Calculated properties

formula & space group & case & expt. & theory & remark & electron band mass [m_e] \\
\hline
Sn$_2$MgCdO$_6$ & R3 & -1.2% (11$\bar{2}$0) biaxial strain & - & r²SCAN+D3(BJ) & - & 0.25 \\
Lu$_2$MgO$_4$ & I4/mmm & - & - & r²SCAN & - & 0.51 \\
Bi$_2$YO$_4$Cl & P4/mmm & - & - & revTPSS & - & 0.25 \\
PbSi$_2$N$_4$ & Pm & - & - & GFN1-xTB (tight binding) & - & 1.01 \\
Sn$_2$MgTeO$_6$ & Fm$\bar{3}$m & lattice fixed to that of MgPb$_2$TeO$_6$ & - & LDA & - & 0.47 \\
Hf$_2$ScNaO$_6$ & I$\bar{4}$2m & - & - & PBEsol & doubtful & 3.86 \\
Y2ScInN4 & P2/m & -1.6% biaxial strain in the (001) plane & - & PBEsol & - & 0.25 \\
InScN2 & P3m1 & - & - & r²SCAN & - & 0.22 \\
TiSiC$_2$ & P3m1 & - & - & PBEsol & - & 0.65 \\
spinel Al$_2$CdS$_4$ & - & - & - & PBEsol+D3 & - & 0.45 \\
AlGaPSb & P3m1 & - & - & r²SCAN & - & 0.21 \\
MoSSe & Cm & -3.6% (100) biaxial strain, out-of-plane dimension fixed & - & GFN1-xTB (tight binding) & doubtful & 0.75 \\
vacancy-ordered double perovskite TiCs$_2$Cl$_6$ & - & 6 GPa & - & PW91 & - & 1.99 \\
HfS$_2$ & P$\bar{3}$m1 & lattice fixed to that of HfSe$_2$ & - & r²SCAN & - & 0.77 \\
SbPbPO$_6$ & P312 & - & - & optB86b-vdW & - & 0.39 \\
Cu2ZnTiSe4 & I-42m & at 4 GPa & - & PBEsol & - & 1.06 \\
Sr2AlTaO6 & P4/mmm & - & - & PBE & doubtful & 0.42 \\
TiZrO$_4$ & I$\bar{4}$m2 & - & - & PBE & - & 0.77 \\
CaSrO$_2$ & P$\bar{6}$m2 & +2% uniaxial deformation along [1$\bar{1}$00] & - & PBE+D3 & doubtful & 0.73 \\
Ca$_2$KRbF$_6$ & Fm$\bar{3}$m & - & - & WC & - & 0.52 \\
high quartz (SiO$_2$) & - & +3% (0001) biaxial strain & SiO2 (amorphous): electron mass 0.5 m_e (film, tunnelling effective mass, thermally grown thin oxide, Fowler-Nordheim tunnelling) & optB88-vdW & - & 0.52 \\
Na3V6N11 & P4bm & at 4 GPa & - & LDA & - & 1.38 \\
Zr3Si5C8 & P3m1 & - & - & RPBE & - & 0.88 \\
TaPb$_2$LaO$_6$ & Pmm2 & - & - & PBE & - & 0.39 \\